Ni(EtCp)2 adsorbed on Al/Ni-terminated NiAl(110) precovered with 21.9 Ni per nm², slab cell with a surface area of 1.64 nm² by rev-vdW-DF2 (remark: the program warned about an electronic state) => shortest bond from adsorbate C to surface Ni 2.02 Å, longest C-C bond length within the adsorbate 1.53 Å, longest Ni-C bond length within the adsorbate 2.25 Å